formula, system, method, remark, result
the reaction RuCl4* → RuCl3* + Cl* on Ru(0001) precovered with 7.9 CO per nm², 1.02 nm² cell, RPBE//rev-vdW-DF2, the top lies below the separated reactants or products, "activation barrier relative to the adsorbed reactant -0.18 eV; ETS relative to the gas-phase reactant -0.28 eV; ETS(covered) − ETS(clean), both relative to the gas phase 3.34 eV"
the transition state of the gas-phase ligand exchange TiI4 + In(CH3)3 → Ti(CH3)I3 + In(CH3)2I, singlet path, ωB97X-D3(BJ), -, r_In–I (forming bond) 2.96 Å; Mayer bond order between the bond-forming In and I atoms 0.24
TaH₂(CH₃)Cl₂ + H₂ → TaH₃Cl₂ + CH₄ (gas-phase protonolysis), -, ωB97X-D3(BJ), -, ΔS_rxn at 298 K and 1 bar 18.6 J/(mol K); zero-point energy correction to the reaction enthalpy 15.7 kJ/mol
film of Hf₀.₅Zr₀.₅O₂ on SiO₂-covered Si(001), O atom (bonded to 2 Si at 1.64 Å with an angle of 149°; 1.6 Å from the defect's centre; at the Si/SiO2 interface at the channel's lower face) at a Si dangling bond (backed by two Si and one O) (charge 0; spin moment 1 μB; 0.5 Å into the Si from the Si/SiO2 interface at the channel's lower face) in a stack, HSE06 ΔSCF, atoms' shifts narrowly missed their lab check; one small model of the interface; the mean of any spin-split line, O 1s binding energy shift with respect to the average peak position within the amorphous SiO₂ on top of the channel without the defect -1.29 eV